Q: What does evGW0@r2SCAN give for AuSnAs (R3m, rhombohedral)?
A: The calculated smallest direct gap is 1.583 eV.

Q: What does DSH give for ordered SrBr₀.₇₅Cl₁.₂₅ (Pm, monoclinic) (+5.4% [100]/[010] shear strain)?
A: The calculated smallest direct gap is 8.043 eV.